Calculations on In2Te2S [Cc] with r2SCAN yield a density of 5.00 g/cm³, an energy above competing phases of 34 meV/atom and a cohesive energy of 2.98 eV/atom.